DFT results

With r2SCAN+rVV10, we obtain for the reaction Sn-O-H* + Sn(NMe2)4 → Sn-O-Sn(NMe2)3* + HNMe2 (next cycle's ligand exchange; following O-H* + SnCl4 → O-SnCl3* + HCl and then O-SnCl3* + H2O → O-SnCl2(OH)* + HCl and then O-SnCl2(OH)* + H2O → O-SnCl(OH)2* + HCl and then O-SnCl(OH)2* + H2O → O-Sn(OH)3* + HCl; the grafted Sn is bonded to one O and one OH of the surface) on α-cristobalite SiO2(101) with 4.9 single silanols per nm² (1.63 nm² cell) (remark: the starting surface has a lower form; charges from the smooth valence density) a Bader charge on the reacting O atom in the transition state of -1.30 e, a Bader charge on the reacting H atom in the transition state of 0.59 e, a Bader charge on the reacting Sn atom in the transition state of 2.19 e and a Bader charge on the reacting N atom in the transition state of -1.23 e.